First-principles data

Crystal; Space group; System; Functional; Remark; Result
clean c-TaN(100) with a distorted structure; -; "surface Ta atom (bonded to 5 N, and to Si of the adsorbate; 0.6 Å below the adsorbate-free surface's top heavy atom) beside reacted SiH2I2 (split into H2ISi (on Ta) and I (on Ta)), coverage 0.65 per nm²"; PBEsol ΔSCF on r2SCAN+rVV10 geometries; "its lab check passed, but had no case like this; the thin slab distorts; the surface is metastable, as it has a lower form; the slab is probably too thin, so it may be 0.4 eV off; other products may be lower"; tantalum 4f7/2 core-electron binding energy shift (ΔCEBE) from the same level in the substrate -0.33 eV
4H-SiC; No. 186; N diffusing interstitially, path: the lowest for long-range travel within one plane, charge 0; r2SCAN; "a rival form or path lies close; the supercell may bias an open shell's anisotropy; not checked against measurements"; "migration energy E_m at ΔV/V_0 = -1.5% (hydrostatic) 2.417 eV; migration energy E_m at ΔV/V_0 = +1.5% (hydrostatic) 2.455 eV; activation energy for migration under -2% biaxial strain in the (001) plane 2.520 eV; activation energy for migration under +2% biaxial strain in the (001) plane 2.294 eV; migration energy at -1% strain under uniaxial stress along [100], most favorable orientation 2.439 eV; migration energy at +1% strain under uniaxial stress along [100], most favorable orientation 2.405 eV"
yttrium and niobium co-doped o-HfO2 (Pbcn), dopant contents 6.25% Y and 6.25% Nb of cation sites; -; stress-free, one quasi-random Hf28Y2Nb2O64 cell; r2SCAN+rVV10; -; "ECN(Y) 5.8; mean bond length around Y 2.222 Å; ECN(Hf) 5.8; mean bond length around Hf 2.080 Å; ECN(Nb) 5.5; mean bond length around Nb 1.983 Å"
bare Ru(0001) against SiOCH (modelled by methylated amorphous SiO2 with 2.8 Si-CH3 and 1.4 OH per nm²); -; "initial uptake of bis(ethylcyclopentadienyl)ruthenium after the inhibitor hexamethyldisilazane (100 Pa; a full layer wherever it stays), precursor at 10 Pa"; transition-state theory on optB88-vdW//r2SCAN+rVV10 (no better than guessing on published processes); "r2SCAN+rVV10 missed its lab check on sticking probabilities; first steps on ideal surfaces, not a film's selectivity; one patch of a glass that a learned potential made; the slab may have a lower form; this approach missed its lab check on selectivity; uptake on Ru(0001) is rough"; "log10 of the ratio of the uptake rate on Ru(0001) to that on SiOCH at 150 °C 17.8; log10 of the ratio of the uptake rate on Ru(0001) to that on SiOCH at 250 °C 13.4; log10 of the ratio of the uptake rate on Ru(0001) to that on SiOCH at 350 °C 10.4"
amorphous indium-zinc oxide (1:5 In:Zn); -; "In atom (bonded to 5 O; 3.33 Å from the defect) at an O vacancy holding one H (charge +1; as H on metal; the missing O was bonded to 4 Zn; nearest metals Zn at 1.8 Å, Zn at 1.8 Å, Zn at 2.4 Å, Zn at 2.9 Å and Zn at 3.1 Å)"; r2SCAN; "not checked against measurements; a learned potential made the glass; without the cell's charged background, about 0.2 eV higher per unit of positive charge; with the core hole its sign may differ"; "initial-state In 1s core-level shift (CLS) from the mean In binding energy in the defect-free film 0.00 eV; initial-state contribution to the In 1s binding energy shift, referenced to the same atom with no defect present -0.46 eV"
HfCl4 + CH3OH → Hf(CH3O)Cl3 + HCl (gas-phase protonolysis); -; -; transition-state theory with Eckart tunneling on r2SCAN-D4//ωB97X-D3(BJ); the same calculation in ωB97M-V missed its lab check on rates; "log₁₀ of the rate coefficient in cm³ molecule⁻¹ s⁻¹ at 100 °C in the high-pressure limit -12.8; log₁₀ of the rate coefficient in cm³ molecule⁻¹ s⁻¹ at 200 °C in the high-pressure limit -13.0; log₁₀ of the rate coefficient in cm³ molecule⁻¹ s⁻¹ at 300 °C in the high-pressure limit -13.1; log₁₀ of the rate coefficient in cm³ molecule⁻¹ s⁻¹ at 400 °C in the high-pressure limit -13.1"
the gas-phase dissociative ionization e⁻ + AsH2(OEt) → AsH2 + OEt⁺ (rearranged) + 2 e⁻; -; -; PBE0-D3(BJ)//ωB97X-D3(BJ); not checked against measurements; thermodynamic energy threshold E_thr at 0 K 9.06 eV
a free-standing (001) film of 4 cation layers cut from monoclinic (P21/c) HfO2; -; with 2 H2O taken up on each face per 26 Å² cell; r2SCAN+rVV10; not checked against measurements; "cation layer 1–2 spacing change vs. bulk (layer 1 at surface, avg. of both sides) 1.1 %; cation layer 2–3 spacing change vs. bulk (layer 1 at surface, avg. of both sides) 0.2 %"
V_O defect in amorphous InGaZnO4; -; 168-atom sample no. 7, Fermi level at the conduction band minimum, against ½O2; DD-PBE0; "a learned potential made the glass; not checked against measurements"; "minimum formation energy among the sites for charge +2 2.65 eV; minimum formation energy among the sites for charge 0 2.50 eV"
bare NiAl (110) substrate; -; I atom (bonded to Si, and to Ni of the surface) of intact adsorbed SiI4, coverage 1.08 per nm²; RPBE ΔSCF on r2SCAN+rVV10 geometries; "not checked against measurements; at best metastable, as a reacted form is lower"; I 3d5/2 core-level shift (CLS) from I bound to Si in gas-phase SiI4 after conversion to the vacuum scale by adding the adsorbate-free surface's work function -1.63 eV
gas-phase ion-pair formation e⁻ + cyclopentanone → C5H7O⁺ (SMILES O=C1[CH]CCC1) (rearranged) + H⁻ + e⁻; -; -; CCSD(T)//ωB97X-D3(BJ); not checked against measurements; thermodynamic energy threshold E_thr at 0 K 10.59 eV
the gas-phase reaction HCl + Si(CH3)(OSiH3)3 → CH4 + SiCl(OSiH3)3; -; "second reactant: a molecular model of a methyl; surface modeled: a low-k organosilicate"; ωB97X-D3(BJ); -; "distance between the H and Cl atoms of the reacting bond in the first reactant 1.28 Å; Mayer bond order (MBO) of the reactive H–Cl bond in the first reactant 0.99; length of the reacting Si–C bond in the second reactant 1.84 Å; MBO of the reacting Si–C bond in reactant 2 1.22; Hirshfeld charge of the reacting Si atom in the second reactant 0.57 e"
As-site-doped GaAs (F-43m) with 3.4×10²⁰ Se atoms per cm³ (1.56% of that sublattice); -; periodic array of neutral dopants, at the undoped r2SCAN lattice, no spin-orbit coupling; r2SCAN; "the same calculation in HSE06 missed its lab check; the sampled k-points may miss some valleys"; "increase in the absorption threshold energy on adding the same number of electrons to the undoped host in jellium 0.663 eV; electron optical effective mass (undoped host, same electron concentration, jellium background) 0.176 m0; Drude plasma frequency of the pristine host with the same electron concentration and a uniform compensating background 1.64 eV"
amorphous indium-gallium oxide (1:5 In:Ga); -; "Ga atom (with a share of the trapped electrons; neighbours O at 1.88, 1.91 and 2.11 Å; nearest metal Ga at 2.44 Å; 1.47 Å from the defect) at an O vacancy (charge 0; the missing O was bonded to 3 Ga; nearest metals Ga at 1.5 Å, Ga at 1.8 Å, Ga at 2.1 Å, Ga at 3.2 Å and Ga at 3.5 Å)"; r2SCAN; "such values missed their lab check; a learned potential made the glass; the sign means little, as η is near 1"; "NQCC C_Q for Ga-71 -34.0 MHz; quadrupole asymmetry parameter η 0.95"
SiBCN glass (H atomic fraction 8%, model stoichiometry Si28B24N54C8H10); -; reaction Si-C + HBr → Si-Br + H-C of one molecule with one Si-C bond, at one 1.77 Å bond picked for a low product, with the attacked Si bonded to 2 N and 1 C, and the leaving C to 1 B and 2 Si at angles of 110° and 117° to the bond; PBE0-D3(BJ) on r2SCAN+rVV10 geometries; "the glass is a bond-switching model; this glass's gap and easiest reactions may be those of defects"; calculated Γ-point band gap of the cell before the molecule is introduced 4.09 eV
the gas-phase ligand exchange CuCl + Al(N(CH3)2)3 → Cu(N(CH3)2) + Al(N(CH3)2)2Cl; -; -; collision-limit rate theory on ωB97M-V//ωB97X-D3(BJ); "not checked against measurements; no saddle was found, and the real rate may be far lower; the pair may be trapped as a complex"; "log10 of an upper bound on the fraction of collisions that lead to reaction at 100 °C in the high-pressure limit -8.1; log10 of an upper bound on the fraction of collisions that lead to reaction at 200 °C in the high-pressure limit -6.0; log10 of an upper bound on the fraction of collisions that lead to reaction at 300 °C in the high-pressure limit -4.6; log10 of an upper bound on the fraction of collisions that lead to reaction at 400 °C in the high-pressure limit -3.6"